Task: estimate the r2SCAN+rVV10 result for the reaction Si-Si + HBr → Si-Br + H-Si of one molecule with one Si-Si bond in H12Si108 model of a-Si:H with 10% H (at one 2.33 Å bond picked for a low transition state, with the attacked Si bonded to 4 Si, and the leaving Si to 4 Si at angles of 89°, 111° and 134° to the bond, in the product) (remark: a learned potential made the glass; other bonds change too; the attacked bond doesn't fully break).
Answer: Si(attacked)–Si(leaving) distance 2.82 Å, internuclear distance r between the attacked silicon and the bromine of the attacking molecule 2.46 Å, distance between the Br of the molecule and the transferred H 2.66 Å and distance between the leaving Si and the transferred H 1.55 Å